Simulation summary

SiH<sub>3</sub>CH<sub>3</sub>(ads) on hex. MoSi<sub>2</sub>(10-11) (Si-term.) | rev-vdW-DF2 | C-H bond length within the adsorbate: 1.10 Å | C-Si bond length within the adsorbate: 1.88 Å | longest Si-H bond length within the adsorbate: 1.51 Å